DFT results

At the WC level, GaHg2AgTe4 (I-42m) shows an energy of formation of -0.17 eV per atom.

At the PBE0 level, Al2GaP3 (I-4m2) shows a calculated band gap of 2.91 eV.

At the r2SCAN level, PbSnCd2Ge2P2As2 (P1) (-0.8% (100) biaxial strain) shows a lowest optical phonon at the zone centre (negative if imaginary) of 36.26 cm⁻¹.

At the DD-PBE0 level, 3R-WS2 (R3m) ([1-100], [11-20] shear strain component = +1.5%) shows a calculated band gap of 1.43 eV. When unstrained WS2 (3R, R3m) is measured, the optical gap is 2.07 eV.